Computed values

vdW-DF-cx run on stishovite (SiO2) [P42/mnm, No. 136], Re substituting for Si, substituted fraction x = 1/16 (remark: doubtful: it includes the strain energy of another functional's geometry) finished: energy of substitution = 5.99 eV
r2SCAN run on K2CuP [Cmcm, No. 63], neutral P vacancy, 32-atom simulation cell finished: mean outward relaxation of the nearest neighbours around the defect = 0.004 angstrom, maximum host-atom displacement Δr_max = 0.307 angstrom
r2SCAN run on Ta8Ag [I4/mmm], (110) surface, 13.6 Å film finished: workfunction = 4.83 eV
PBEsol run on CaYPd6 [P4/mmm, No. 123], neutral Ca vacancy, 32-atom simulation cell finished: DOS within ~0.4 eV of E_F = 0.821 states/eV per atom